DFT results

Q: What does HSE06 give for the Cu<sub>i</sub><sup>0</sup> defect in monoclinic In<sub>3</sub>Al<sub>5</sub>P<sub>6</sub>Sb<sub>2</sub> (Cm) (simulation box of 48 atoms) (remark: doubtful: a label or description may not fit the structure that was computed)?
A: The density of states within about 0.4 eV of the Fermi level is 0.049 states/eV per atom.

Task: estimate the r2SCAN result for the Te<sub>As</sub><sup>0</sup> defect in tetragonal La<sub>2</sub>AsTe (P4/mmm) (vs. pure elements, 32 atoms/cell) (remark: doubtful).
Answer: formation energy -0.21 eV

Task: estimate the HSE06 result for the As<sub>B</sub><sup>0</sup> defect (site 2 of 4) in trigonal Ga<sub>2</sub>B<sub>4</sub>As<sub>3</sub>Sb<sub>3</sub> (P3m1) (simulation box of 36 atoms).
Answer: largest spin moment on one atom 0.000 μB

Task: estimate the PET-OMat-S (machine-learned potential) result for the (001) face of monoclinic Nb<sub>4</sub>Pt (C2/m) (8.2 Å thick film).
Answer: surface energy 2.11 J/m2

Q: What does r2SCAN+rVV10 give for the (101) face of tetragonal Cr<sub>8</sub>Rh (I4/mmm) (8.1 Å thick film)?
A: The work function is 4.12 eV.

Q: What does r2SCAN give for P substituting for Se (next to 1 Mo and 2 Ti) in TiMo2NbSe8 (Pmm2) (1 in 16)?
A: The density of states within about 0.4 eV of the Fermi level is 0.447 states/eV per atom.

Task: estimate the DD-r2SCANH result for the Sc<sub>In</sub><sup>0</sup> defect (site 2 of 2) in monoclinic ScIn<sub>3</sub>Al<sub>4</sub>N<sub>8</sub> (C2) (simulation box of 32 atoms).
Answer: computed widest gap near the Fermi level 3.877 eV and computed gap between filled and empty levels 3.877 eV

Task: estimate the PET-OMat-S (machine-learned potential) result for the (001) face of orthorhombic Zr<sub>5</sub>C<sub>4</sub>N (Immm) (16.4 Å thick film).
Answer: surface energy 3.05 J/m2

Q: What does PET-OMat-S (machine-learned potential) give for the Ga<sub>Si</sub> defect (site 1 of 2) in orthorhombic Hf<sub>2</sub>MoPtSi<sub>2</sub> (Pmc2<sub>1</sub>) (1 of 8 replaced)?
A: The substitution energy is 0.89 eV.

Q: What does HSE12 give for the (010) face of orthorhombic Cs<sub>2</sub>TlAs (Amm2) (11.2 Å thick film)?
A: The electron affinity is 1.33 eV.

Task: estimate the PBEsol result for the In<sub>Zn</sub> defect in tetragonal Rh<sub>2</sub>Zn (I4/mmm) (1 of 9 replaced).
Answer: substitution energy 0.16 eV

Q: What does PBEsol give for O substituting for C in Mn3GeC (I4/mcm) (1 in 8) (remark: doubtful)?
A: The lattice constant a is 5.191 Å, the lattice constant c is 7.835 Å, the mean distance from the doped site to its 6 nearest neighbours is 1.937 Å and the change in volume per atom is -0.672 %.

Task: estimate the WC result for the (010) face of orthorhombic TiSiGe (Fdd2) (4.3 Å thick film) (remark: doubtful).
Answer: work function 4.05 eV

Task: estimate the HSE06 result for the (100) face of tetragonal HgZn<sub>2</sub>Te<sub>3</sub> (I-4m2) (6.6 Å thick film).
Answer: electron affinity 3.50 eV

Task: estimate the MS-PBEl result for the (10-10) surface of CsMgBr3 (P63/mmc) (19.6 Å film).
Answer: ionization potential 5.86 eV

Q: What does PBEsol give for the (110) face of tetragonal CoNi<sub>5</sub>Cu<sub>4</sub> (P4/mmm) (7.0 Å thick film)?
A: The density of states within about 0.2 eV of the Fermi level is 1.312 states/eV per atom, the spin polarisation near the Fermi level is -58.68 % and the largest spin moment on one atom is 1.927 μB.

Q: What does r2SCAN give for the (010) face of monoclinic LaCO (C2/m) (7.9 Å thick film)?
A: The electron affinity is 1.54 eV.

Task: estimate the AM05 result for the Se<sub>Ge</sub> defect (site 2 of 2) in monoclinic Ag<sub>4</sub>CdGe<sub>2</sub>S<sub>7</sub> (Cc) (1 of 4 replaced) (remark: doubtful: it includes the strain energy of another functional's geometry).
Answer: substitution energy 2.29 eV

Task: estimate the r2SCAN result for the (010) face of orthorhombic ZrMoN<sub>2</sub> (Pnma) (6.1 Å thick film).
Answer: surface energy 2.39 J/m2

Task: estimate the r2SCAN result for Ba4PoI4 (C2/m).
Answer: formation energy -1.90 eV/atom

Task: estimate the PBEsol result for the (311) face of L12 TiPd<sub>3</sub> (Pm-3m) (4.7 Å thick film).
Answer: computed band gap 0.00 eV

Q: What does MVS give for the (110) face of half-Heusler VRuSb (8.4 Å thick film)?
A: The electron affinity is 4.37 eV.

Task: estimate the LDA result for orthorhombic RbAgH<sub>2</sub>Br<sub>4</sub> (I222) (remark: doubtful).
Answer: hole mass (harmonic mean over directions) 1.925 m_e

Q: What does AM05 give for Ti4O5 (I4/m)?
A: The density of states within about 0.4 eV of the Fermi level is 0.477 states/eV per atom.